Relaxed structures from a DFT study of an ordered monolayer of the carboxylic acid C12H24O3 (R-COOH → RCOO* + H*, R = 11-hydroxyundecyl, H* on a surface anion) on bare Cu2O(111)

They can include metastable forms, forms that only their symmetry keeps from distorting, and reference structures, such as a clean host or a free molecule. Many lattices were held, and may come from another functional. Learned potentials proposed many of the starting structures, and made any amorphous part.

A slab (36 C, 32 Cu, 72 H and 25 O atoms), relaxed in rev-vdW-DF2 with the first 24 atoms held:
165
Lattice="0 10.3618 0 -5.9824 0 0 0 0 48" pbc="T T F"
O -2.482 1.739 1
O -5.474 6.92 1
Cu -1.04 2.603 1.627
Cu -4.031 7.784 1.627
Cu -2.604 0.077 1.687
Cu -3.858 2.662 1.716
Cu -5.595 5.258 1.687
Cu -0.867 7.843 1.716
O -5.477 3.472 2.111
O -2.486 8.653 2.111
Cu -2.011 4.684 2.224
Cu -5.002 9.865 2.224
O -0.15 0.395 3.472
O -3.141 5.576 3.472
Cu -5.933 3.676 3.914
Cu -2.941 8.857 3.914
Cu -4.649 1.229 4.211
Cu -1.657 1.218 4.158
Cu -4.649 6.399 4.158
Cu -1.658 6.41 4.211
Cu -3.211 3.872 4.253
Cu -0.219 9.053 4.253
O -3.14 2.11 4.836
O -0.149 7.291 4.836
O -0.242 3.843 5.784
O -3.227 8.994 5.782
Cu -4.704 9.87 6.532
Cu -1.74 9.856 6.538
Cu -0.23 2.133 6.555
Cu -4.734 4.672 6.574
Cu -1.725 4.69 6.562
Cu -3.218 7.283 6.559
Cu -3.193 2.065 6.676
Cu -0.199 7.246 6.663
O -0.231 0.38 7.218
O -3.232 5.546 7.285
O -3.242 2.038 8.517
O -0.254 7.258 8.496
Cu -1.81 8.196 8.862
Cu -4.785 2.933 8.985
Cu -0.243 5.496 9.022
Cu -4.697 8.139 8.981
Cu -0.265 0.27 9.073
Cu -1.715 2.922 9.053
Cu -3.198 5.781 9.139
Cu -3.216 0.305 9.168
O -0.252 3.806 9.803
O -3.246 8.928 9.835
H -0.167 3.767 10.835
H -3.113 8.508 10.809
O -0.189 10.358 10.909
O -3.077 5.718 10.988
O -2.052 1.142 11.452
O -4.145 2.502 11.745
C -1.062 0.412 11.757
H -3.302 1.951 11.96
C -2.854 6.489 11.993
O -2.84 7.757 11.998
O -5.922 3.675 12.341
C -4.905 3.034 12.677
H -5.498 8.629 13.05
H -2.482 4.688 13.063
H -4.686 10.185 13.093
C -0.87 10.321 13.19
C -2.616 5.754 13.3
H -1.723 9.649 13.407
H -0.511 6.209 13.509
C -5.534 9.624 13.527
H -1.013 0.847 13.831
H -3.544 5.857 13.897
H -2.444 2.694 14.117
C -4.604 2.888 14.148
C -1.428 6.251 14.127
H -3.309 1.155 14.252
H -1.581 7.307 14.411
C -3.317 2.206 14.589
H -5.476 2.361 14.579
H -4.657 3.91 14.563
H -1.125 4.328 15.047
C -5.373 9.505 15.044
H -3.211 9.34 15.072
H -4.049 7.791 15.175
C -1.25 5.378 15.371
H -5.431 0.155 15.492
C -4.085 8.838 15.529
H -0.257 8.954 15.46
H -5.126 5.783 15.678
H -2.185 5.403 15.967
C -3.19 2.265 16.113
H -1.04 2.083 16.219
H -1.899 0.542 16.343
C -0.08 5.765 16.272
H -3.213 3.323 16.437
H -4.081 1.788 16.568
H -0.219 6.798 16.641
C -1.933 1.6 16.663
H -5.759 3.782 17.088
C -3.963 8.882 17.054
H -1.806 8.731 17.169
H -2.647 7.182 17.307
H -4.014 9.937 17.388
C -5.889 4.816 17.46
H -4.845 8.387 17.505
C -2.694 8.243 17.616
H -3.782 5.195 17.772
H -0.841 4.807 18.055
C -1.84 1.676 18.186
H -5.671 1.513 18.313
C -4.715 5.175 18.37
H -0.534 10.329 18.424
H -1.877 2.736 18.504
H -2.734 1.195 18.629
C -0.581 1.023 18.75
H -4.85 6.203 18.754
C -2.608 8.334 19.14
H -4.383 3.188 19.167
H -0.453 8.186 19.288
H -1.297 6.638 19.425
H -2.666 9.394 19.448
C -4.532 4.216 19.548
H -3.498 7.844 19.584
C -1.347 7.702 19.727
H -2.435 4.625 19.836
H -5.464 4.189 20.144
C -0.496 1.092 20.274
H -4.329 0.938 20.397
C -3.359 4.601 20.448
H -5.165 9.751 20.524
H -0.541 2.149 20.595
H -1.39 0.605 20.712
C -5.217 0.447 20.844
H -3.506 5.634 20.815
H -3.04 2.632 21.295
C -1.283 7.795 21.251
H -5.11 7.555 21.449
H -0.045 6.043 21.524
C -3.134 3.676 21.647
H -1.304 8.854 21.562
H -1.004 4.015 21.726
H -2.196 7.338 21.681
C -0.056 7.101 21.841
H -4.014 3.709 22.317
H -2.958 0.357 22.396
C -5.119 0.534 22.368
C -1.87 4.07 22.412
H -5.172 1.592 22.684
H -1.961 5.126 22.727
H -3.8 9.187 22.675
H -0.015 0.039 22.828
C -3.831 10.268 22.904
H -1.593 2.142 23.368
C -0.038 7.139 23.36
C -1.554 3.214 23.631
H -5.722 8.135 23.73
O -5.085 6.131 23.826
H -1.047 6.926 23.762
H -5.964 4.39 24.017
O -0.236 3.447 24.147
C -3.663 0.101 24.398
H -2.316 3.387 24.42
H -3.642 1.179 24.638
H -4.797 6.363 24.728
O -2.428 9.826 24.798
H -4.519 10.015 24.944
H -2.188 10.15 25.684

A slab (36 C, 32 Cu, 72 H and 25 O atoms), relaxed in rev-vdW-DF2 with the first 24 atoms held:
165
Lattice="0 10.3618 0 -5.9824 0 0 0 0 48" pbc="T T F"
O -2.482 1.739 1
O -5.474 6.92 1
Cu -1.04 2.603 1.627
Cu -4.031 7.784 1.627
Cu -2.604 0.077 1.687
Cu -3.858 2.662 1.716
Cu -5.595 5.258 1.687
Cu -0.867 7.843 1.716
O -5.477 3.472 2.111
O -2.486 8.653 2.111
Cu -2.011 4.684 2.224
Cu -5.002 9.865 2.224
O -0.15 0.395 3.472
O -3.141 5.576 3.472
Cu -5.933 3.676 3.914
Cu -2.941 8.857 3.914
Cu -4.649 1.229 4.211
Cu -1.657 1.218 4.158
Cu -4.649 6.399 4.158
Cu -1.658 6.41 4.211
Cu -3.211 3.872 4.253
Cu -0.219 9.053 4.253
O -3.14 2.11 4.836
O -0.149 7.291 4.836
O -3.223 9.067 5.747
O -0.288 3.804 5.751
Cu -0.251 2.103 6.535
Cu -4.801 4.703 6.487
Cu -1.752 4.713 6.472
Cu -3.239 7.412 6.629
Cu -3.302 2.061 6.685
Cu -0.191 7.355 6.686
Cu -1.779 9.822 6.674
Cu -4.639 9.859 6.679
O -3.277 5.599 7.089
O -0.221 0.354 7.215
O -3.448 2.011 8.52
O -0.2 7.451 8.51
Cu -1.923 3.006 8.845
Cu -0.312 5.631 8.793
Cu -4.426 8.265 8.813
Cu -3.168 0.081 8.86
Cu -4.963 2.982 8.935
Cu -3.21 5.883 8.909
Cu -1.96 8.248 8.878
Cu -0.568 0.399 9.016
O -0.469 3.931 9.458
O -3.199 5.979 10.732
O -0.774 0.459 10.837
O -3.02 0.183 10.918
O -4.843 8.538 10.865
H -0.515 4.064 10.974
O -1.862 7.797 10.983
H -5.814 8.55 11.027
H -4.451 9.392 11.176
C -2.549 6.833 11.441
C -1.892 0.362 11.469
O -4.524 3.057 11.813
O -0.497 4.202 12.003
C -5.355 3.664 12.488
C -2.721 6.595 12.927
C -1.783 0.504 12.972
H -2.875 5.511 13.038
H -5.627 0.844 13.059
H -2.054 1.554 13.199
H -3.681 7.08 13.197
H -0.114 9.511 13.175
H -0.625 6.791 13.409
H -2.565 10.238 13.432
C -0.387 0.165 13.513
C -1.602 7.061 13.853
C -5.232 3.887 13.982
H -1.615 8.159 13.953
H -3.1 3.602 14.13
H -5.215 4.979 14.154
H -4.045 2.14 14.377
H -0.186 3.531 14.452
C -4.02 3.218 14.609
C -0.29 0.212 15.039
H -4.105 0.162 15.112
H -1.736 5.306 15.091
C -1.739 6.404 15.228
H -4.871 8.937 15.232
H -0.404 1.255 15.395
H -1.135 10.011 15.483
C -4.96 9.989 15.569
H -5.636 6.694 15.718
H -2.729 6.653 15.662
C -3.949 3.418 16.12
C -0.64 6.785 16.217
H -1.812 3.169 16.292
H -3.932 4.5 16.358
H -2.727 1.67 16.451
H -0.743 7.849 16.498
H -4.871 3.017 16.589
C -2.731 2.738 16.737
C -4.836 10.05 17.092
H -0.534 4.858 17.185
H -2.677 9.878 17.185
H -3.531 8.337 17.327
H -4.878 0.745 17.421
C -0.63 5.92 17.478
H -5.718 9.561 17.55
C -3.566 9.398 17.64
H -4.521 6.266 17.887
H -1.605 6.008 17.997
C -2.653 2.851 18.257
H -0.509 2.631 18.393
C -5.482 6.278 18.442
H -1.395 1.11 18.506
H -2.659 3.917 18.554
H -3.563 2.404 18.705
C -1.414 2.168 18.832
H -5.615 7.319 18.794
C -3.463 9.485 19.164
H -5.233 4.305 19.291
H -1.308 9.295 19.296
H -2.181 7.764 19.441
H -3.499 0.185 19.473
C -5.364 5.345 19.646
H -4.357 9.011 19.615
C -2.209 8.829 19.741
H -3.27 5.74 19.953
H -0.328 5.356 20.22
C -1.325 2.234 20.354
H -5.161 2.049 20.458
H -0.034 0.511 20.581
C -4.199 5.72 20.559
H -1.351 3.291 20.679
H -2.224 1.759 20.795
C -0.069 1.568 20.91
H -4.343 6.753 20.928
C -2.136 8.927 21.265
H -3.894 3.747 21.401
H -0.928 7.156 21.548
H -5.966 8.65 21.459
H -2.138 9.988 21.571
H -3.055 8.488 21.701
C -3.982 4.791 21.756
H -1.852 5.129 21.824
C -0.92 8.215 21.857
H -3.779 1.461 22.441
C -5.94 1.64 22.432
H -4.86 4.828 22.427
C -2.713 5.178 22.517
H -4.621 10.286 22.689
H -0.001 2.696 22.759
H -2.802 6.231 22.842
C -4.649 1 22.945
H -0.834 1.146 22.896
C -0.899 8.268 23.375
H -2.412 3.243 23.452
C -2.384 4.313 23.726
H -0.591 9.264 23.734
H -1.909 8.069 23.782
O -5.953 7.256 23.854
H -0.821 5.502 24.094
O -1.064 4.557 24.235
C -4.468 1.156 24.442
H -3.142 4.47 24.521
H -4.439 2.228 24.709
H -5.638 7.515 24.739
O -3.234 0.503 24.814
H -5.322 0.7 24.983
H -2.982 0.806 25.705
